Simulation summary

Compound; Space group; Case; Functional; Atomic volume [Å3/atom]
CoZnO2; P3m1; spins alternating (0001) planes; PBE; 12
ordered Ba0.5Ca0.5TiO3; #123; -; SevenNet-l3i5+D3(BJ) (machine-learned potential); 12
ordered Mg0.125Cd0.875O; #160; -; PBE; 16
Na2MgSi2O6; #148; -; PBE; 12
ordered Al0.5Ga1.5NSb; #8; under 3 GPa pressure; PBEsol; 17
InGaSe2; I4cm; -; rev-vdW-DF2; 26
Sc2MnS4Cl2; #139; -; PBE; 29
ordered MoGe0.5Si1.5; #38; -; PBEsol; 14